First-principles data

Crystal & Space group & Theory & ΔE$_{f}$ [eV atom⁻¹] \\
\hline
LiRu7N & Imm2 & r2SCAN & -0.07 \\
Cs2Li3VO4 & Ibam & r²SCAN+U & -1.98 \\
Co$_{3}$BeSi$_{4}$ & C2/m & r2SCAN & -0.37 \\
AuO & C2/c & r2SCAN & -0.12 \\
SrThP$_{2}$ & R$\bar{3}$m & r²SCAN+rVV10 & -1.62 \\
Au$_{3}$Ge$_{2}$Si$_{3}$P$_{6}$ & I$\bar{4}$3m & r2SCAN & -0.15 \\
NbVO$_{5}$ & P4/nmm & r2SCAN & -2.69 \\
Pb$_{8}$Cu$_{2}$O$_{9}$ & P1 & r²SCAN+U & -1.12 \\
NaMgScWN$_{4}$ & Pc & r2SCAN & -1.11 \\
ThPa$_{2}$Te$_{3}$ & Cmcm & vdW-DF-cx & -0.72 \\
Be3SiAs2Se2 & P-4m2 & r2SCAN & -0.60 \\
LiTaSF4 & P4/nmm & r²SCANh & -2.95 \\